DFT results

LDA run on intermetallic In₆GaSn₂ (100) surface (space group C2/m), 12.4 Å film finished: calculated band gap = 0.00 eV
LDA run on In2GaAl5N8 (space group Cm), neutral Ga interstitial, 32-atom cell (remark: doubtful) finished: total spin magnetic moment of the cell = 0.000 μB, maximum local spin moment = 0.000 μB
HISS run on SrZnO₂ (strontium zinc oxide) (space group Pna2₁), (010)-oriented surface, 10.8 Å film finished: ionization potential = 5.44 eV
revTPSS run on CrAlSe₃ (chromium aluminum selenide) (space group P2₁/m), 2D sheet, 1 layer finished: net magnetic moment μ = 0.60 μB per atom
HSE06+D3 run on Hf2SnSe5Te (space group Cm), sheet, 1 layer finished: calculated minimum vertical band gap = 1.357 eV
BEEF-vdW run on ordered Hg₀.₇₅Zn₀.₂₅S, (010) slab, about 8 Å thick (on the ordered crystal's own axes), with Te for the outermost S finished: ionization potential = 5.20 eV
r²SCAN run on RbCrI₃ (rubidium chromium iodide) (space group C2/m), (100)-oriented surface, 20.4 Å film finished: CBM depth below vacuum = 3.73 eV
LDA run on Mn₃Ge (manganese germanide) (space group Pm-3m), Pt dopant on a Ge site, 1 in 8 finished: electronic density of states near the Fermi level (within about 0.4 eV) = 1.251 states/eV per atom, spin polarization P close to the Fermi level = 37.40 %, total spin magnetic moment of the cell = 34.01 μB, maximum local spin moment = 1.625 μB
SevenNet-l3i5 (machine-learned potential) run on SrSbO3 (space group C2/m) finished: E_form = -2.03 eV per atom
LDA run on K3H2GeNO3 (space group P-1), neutral N vacancy, 40-atom cell, from the pure elements (remark: doubtful: it includes the strain energy of another functional's geometry) finished: formation energy = 3.60 eV
BEEF-vdW run on FeTi₂Si₂ (iron titanium silicide) (space group P4/mbm) (remark: doubtful: it includes the strain energy of another functional's geometry) finished: E_form = -0.66 eV per atom
r²SCAN run on Y2AgZn4Al3 (space group P-4m2), neutral Zn vacancy (site 2 of 3), 30-atom cell, from the pure elements (remark: doubtful) finished: formation energy = 1.07 eV
HISS run on ordered In₀.₅Ga₀.₁₂₅Al₀.₃₇₅P (space group Pm) finished: calculated maximum gap around the Fermi energy = 2.233 eV, calculated occupied-unoccupied gap = 2.233 eV
TM run on intermetallic LaPt₂Zn₄ (space group P4₂/mnm) finished: electronic density of states near the Fermi level (within about 0.4 eV) = 0.387 states/eV per atom
r²SCAN run on In₆GaAsP₂Sb₄ (space group Cm) finished: density ρ = 5.405 g/cc, mean nearest-neighbor separation = 2.632 Å, unit-cell edge length a = 19.23 Å, lattice constant b = 4.416 Å, c = 10.77 Å, β (conventional cell) = 111.8 °
LDA run on CaInAs (calcium indium arsenide) (space group P4/nmm) finished: electronic density of states near the Fermi level (within about 0.2 eV) = 0.308 states/eV per atom